Computed values

r2SCAN run on Ti-Fe-Cd compound Ti4FeCd [P4/mmm] finished: DOS within ~0.4 eV of E_F = 0.718 states/eV per atom, maximum zone-centre phonon frequency ω_max of the modelled cell = 344.8 1/cm